Within PBEsol on HSE06 geometries, a Ga dangling bond (backed by two As and one O) with added Cl (charge 0; 0.1 Å into the In0.5Ga0.5As from the interface; nearest its centre are Cl at 1.1 Å, Ga at 1.1 Å and O at 2.6 Å) in a stack of Al2O3 on cation-terminated In0.5Ga0.5As(001) (remark: atoms' shifts narrowly missed their lab check; one small model of the interface; the alloy is an ordered stand-in) is found to have an initial-state As 3d binding energy shift due to the defect, for a single atom 4.3 Å from the defect centre of -0.04 eV, an initial-state O 1s binding energy shift due to the defect, for a single atom 4.4 Å from the defect centre of -0.04 eV, an initial-state In 3d binding energy shift due to the defect, for a single atom 4.5 Å from the defect centre of 0.08 eV, an initial-state Al 2p binding energy shift due to the defect, for a single atom 4.6 Å from the defect centre of -0.02 eV, an initial-state O 1s binding energy shift due to the defect, for a single atom 4.7 Å from the defect centre of 0.03 eV and an initial-state Ga 2p binding energy shift due to the defect, for a single atom 4.9 Å from the defect centre of 0.05 eV.